First-principles data

Compound & System & Theory & Remark & 33 component of the piezoelectric stress tensor e [C/m2] & 31 component of the piezoelectric stress tensor e [C/m2] & 15 component of the piezoelectric stress tensor e [C/m2] & Substrate-clamped piezoelectric coefficient (e31,f) [C/m2] \\
\hline
w-AlN:Y with Y at 16.7% of cation sites & single-domain (0001) epitaxial film, +3% biaxial strain, alloy modeled by one Al40Y8N48 SQS & DFT (PBEsol) & not checked against measurements & 2.53 & -0.60 & -0.19 & -1.89 \\
w-Ga0.75Sc0.25N:Gd with Gd at 4.17% of cation sites & stress-free, Ga34Sc12Gd2N48 SQS supercell, one configuration, monodomain & HSE06 hybrid DFT & not checked against measurements & 1.60 & -0.50 & -0.27 & -1.26 \\